DFT results

1. MgNi2B2 (I4/mmm, #139): GGA-PBEsol elastic constant C33 328.2 GPa, elastic constant C44 97.37 GPa, Hill-averaged Poisson ratio 0.299, polycrystalline P-wave velocity 7.539 km s⁻¹, shear sound speed (polycrystalline) 4.038 km s⁻¹, Debye temperature ΘD from the average sound velocity 629.0 K
2. Cr8Pt (I4/mmm), on the lattice of V8Pt: GGA-PBEsol elastic constant C33 267.3 GPa, elastic constant C44 45.14 GPa, Hill-averaged Poisson ratio 0.332, polycrystalline P-wave velocity 5.187 km s⁻¹, shear sound speed (polycrystalline) 2.600 km s⁻¹, Debye temperature ΘD from the average sound velocity 368.2 K
3. Ta2Cu2C (R-3m, #166): r2SCAN meta-GGA elastic constant C33 254.9 GPa, elastic constant C44 87.97 GPa, Hill-averaged Poisson ratio 0.314, polycrystalline P-wave velocity 4.892 km s⁻¹, shear sound speed (polycrystalline) 2.546 km s⁻¹, Debye temperature ΘD from the average sound velocity 355.9 K
4. Pb3Nb2TiO9 (P-3m1, #164), on the lattice of Ba3Nb2TiO9: GGA-PBEsol elastic constant C33 209.9 GPa, elastic constant C44 72.70 GPa, Hill-averaged Poisson ratio 0.355, polycrystalline P-wave velocity 5.263 km s⁻¹, shear sound speed (polycrystalline) 2.495 km s⁻¹, Debye temperature ΘD from the average sound velocity 353.8 K
5. Hf4Ru5In (P4/mmm, #123): r2SCAN meta-GGA elastic constant C33 365.0 GPa, elastic constant C44 86.45 GPa, Hill-averaged Poisson ratio 0.281, polycrystalline P-wave velocity 5.089 km s⁻¹, shear sound speed (polycrystalline) 2.807 km s⁻¹, Debye temperature ΘD from the average sound velocity 363.8 K
6. RhRu6Pt (P-6m2, #187): HSE06 hybrid DFT elastic constant C33 691.4 GPa, elastic constant C44 140.1 GPa, Hill-averaged Poisson ratio 0.280, polycrystalline P-wave velocity 6.499 km s⁻¹, shear sound speed (polycrystalline) 3.594 km s⁻¹, Debye temperature ΘD from the average sound velocity 501.6 K
7. Pd3Cu2 (R-3m, #166): r2SCAN meta-GGA elastic constant C33 282.6 GPa, elastic constant C44 49.20 GPa, Hill-averaged Poisson ratio 0.354, polycrystalline P-wave velocity 4.814 km s⁻¹, shear sound speed (polycrystalline) 2.289 km s⁻¹, Debye temperature ΘD from the average sound velocity 320.4 K
8. CaRuCuSi2 (I-4m2, #119): GGA-PBEsol elastic constant C33 190.8 GPa, elastic constant C44 75.74 GPa, Hill-averaged Poisson ratio 0.279, polycrystalline P-wave velocity 6.095 km s⁻¹, shear sound speed (polycrystalline) 3.375 km s⁻¹, Debye temperature ΘD from the average sound velocity 444.2 K
9. Sr2TaPt4Si3 (P-4m2): GGA-PBEsol elastic constant C33 168.7 GPa, elastic constant C44 60.74 GPa, Hill-averaged Poisson ratio 0.377, polycrystalline P-wave velocity 4.140 km s⁻¹, shear sound speed (polycrystalline) 1.842 km s⁻¹, Debye temperature ΘD from the average sound velocity 233.4 K
10. LiSbO3 (R-3c, #167): r2SCAN meta-GGA elastic constant C33 283.6 GPa, elastic constant C44 128.6 GPa, Hill-averaged Poisson ratio 0.227, polycrystalline P-wave velocity 7.448 km s⁻¹, shear sound speed (polycrystalline) 4.425 km s⁻¹, Debye temperature ΘD from the average sound velocity 669.3 K
11. Ti2Ni4ZnAl (P-3m1, #164), on the lattice of Hf2Ni4ZnAl: r2SCAN meta-GGA elastic constant C33 169.8 GPa, elastic constant C44 30.60 GPa, Hill-averaged Poisson ratio 0.347, polycrystalline P-wave velocity 5.178 km s⁻¹, shear sound speed (polycrystalline) 2.508 km s⁻¹, Debye temperature ΘD from the average sound velocity 347.2 K
12. Tl2Se (P-3m1): r2SCAN meta-GGA elastic constant C33 15.53 GPa, elastic constant C44 14.61 GPa, Hill-averaged Poisson ratio 0.291, polycrystalline P-wave velocity 1.880 km s⁻¹, shear sound speed (polycrystalline) 1.021 km s⁻¹, Debye temperature ΘD from the average sound velocity 105.5 K
13. YSc2AlC (P4/mmm, #123): GGA-PBEsol elastic constant C33 222.3 GPa, elastic constant C44 67.92 GPa, Hill-averaged Poisson ratio 0.187, polycrystalline P-wave velocity 7.346 km s⁻¹, shear sound speed (polycrystalline) 4.559 km s⁻¹, Debye temperature ΘD from the average sound velocity 556.5 K
14. MgZrCoRh (P-42m, #111), on the lattice of MgZrRuRh: GGA-PBEsol elastic constant C33 193.8 GPa, elastic constant C44 61.31 GPa, Hill-averaged Poisson ratio 0.296, polycrystalline P-wave velocity 5.228 km s⁻¹, shear sound speed (polycrystalline) 2.814 km s⁻¹, Debye temperature ΘD from the average sound velocity 372.9 K
15. MgGd3O (R-3m, #166): GGA-PBEsol elastic constant C33 125.7 GPa, elastic constant C44 42.25 GPa, maximum site-projected spin moment 6.967 μB, Hill-averaged Poisson ratio 0.244, polycrystalline P-wave velocity 4.061 km s⁻¹, shear sound speed (polycrystalline) 2.363 km s⁻¹
16. RbCaSbBr6 (P312, #149): HSE06 hybrid DFT elastic constant C33 10.39 GPa, elastic constant C44 4.55 GPa, Hill-averaged Poisson ratio 0.323, polycrystalline P-wave velocity 2.247 km s⁻¹, shear sound speed (polycrystalline) 1.149 km s⁻¹, Debye temperature ΘD from the average sound velocity 111.7 K